Simulation summary

Crystal	Space group	System	Theory	Remark	Result	observed
GeHfTi	P4/nmm, No. 129	ε_biax = +2% in the (110) plane	PBEsol+DMFT	-	computed band gap 0.0 eV	-
Fe2Ni3Pd4	C2/m, No. 12	-	optPBE-vdW	-	magnetic moment 1.0 μB per atom	-
stannite Cu2SiTe4Zn	-	ε_biax = -1.5% in the (110) plane	PET-OMat-S (machine-learned potential)	-	energy relative to the unstrained cell 3.611 meV/atom; mean in-plane stress, positive in tension -1.446 GPa	-
MnO4Ti	P21/c, No. 14	ε_biax = +1% in the (001) plane	DFT-PBEsol	-	magnetic moment 0.0 μB per atom	-
Al2SnTe	I-42d	-	WC	-	volume 30 Å³ per atom	-
HoCoC	P42/mmc	-	DFT (r2SCAN)	-	magnetic moment 1.6 μB per atom	-
CCd3N2Ti9	P-3m1, No. 164	-	DFT (r2SCAN)	-	formation energy -0.8 eV per atom	-
B2NP	Pmn21, No. 31	-	PET-OMAD-S (machine-learned potential)	without LO-TO splitting	highest zone-center phonon 995 cm⁻¹	-
CoRhTa4	F-43m, No. 216	-	DFT (r2SCAN)	not the ground state; doubtful	bulk modulus 179 GPa	-
MgS2Sc2Se2	C2, No. 5	-	DFT-PBEsol	-	formation energy -1.4 eV per atom	-
Ge4Pd4Pt3	P3m1, No. 156	-	PET-OMat-S (machine-learned potential)	-	formation energy -0.4 eV per atom	-
Ga2AlBN4	Pm	-	DFT (r2SCAN)	-	computed smallest direct gap 3.380 eV	-
Ta4CoW5	P4/mmm	-	DFT-PBEsol	-	formation energy 0.0 eV per atom	-
Sc5PdSn4	P4/mmm	-	DFT (r2SCAN)	-	formation energy -0.6 eV per atom	-
SSn	Imm2, No. 44	-	r²SCAN+rVV10	-	formation energy -0.5 eV per atom	SSn (Pnma): formation enthalpy = -100 kJ/mol (298 K)
VCu7	Fm-3m	-	PBEsol+DMFT	-	computed band gap 0.0 eV	-